Simulation summary

Formula, Symmetry, System, Method, Remark, Result
Hf2ZrS2Se4, -, "sheet, +0.75% uniaxial strain in its plane, at right angles to a shortest lattice vector", PBEsol, -, directionally averaged hole effective mass (harmonic mean) 0.190 m0; strain energy per atom 0.473 meV atom⁻¹; uniaxial stress (tension positive) 0.514 N/m
orthorhombic AgBiI4, Imma, +1.5% shear deformation between [100] and [001], r2SCAN, doubtful, directionally averaged hole effective mass (harmonic mean) 1.209 m0
monoclinic GeN4Si2, Pm, -, PBE, -, directionally averaged hole effective mass (harmonic mean) 1.227 m0
orthorhombic O6Si2Sn, C222, at a pressure of 2 GPa, PBEsol, doubtful, directionally averaged hole effective mass (harmonic mean) 1.791 m0